First-principles data

1. Ti3Sb (Cmcm): PBEsol calculated band gap 0.00 eV; vs lab value: Ti3Sb (A15, Pm-3n): band gap = 0 eV (a metal, no gap)
2. Sc2CaSrP2O2 (#6): SG4 transverse speed of sound in a polycrystal 2.080 km/s, elastic Debye temperature 249.9 K
3. BaVZnF6 (P312): PBEsol+DMFT largest lasting moment of a d shell in the paramagnet 2.987 μB, largest instantaneous moment of a d shell 3.013 μB
4. Al2In4AsSb5 (#156): PBEsol (remark: without LO-TO splitting) highest zone-center phonon frequency 312 cm-1
5. PbSi5 (#12), under biaxial strain of -1.2% in the (001) plane: LDA volume 22.2 Å³/atom
6. Ca10MgCd (I4/mmm): HSE06 density of states within about 0.4 eV of the Fermi level 0.781 states/eV per atom
7. Hf3ZrO8 (P2/m): HSE06 volume 12.5 Å³/atom
8. AgLiSe (#67), cell parameters taken from LiAgS: PBEsol (remark: without LO-TO splitting) highest zone-center phonon frequency 467 cm-1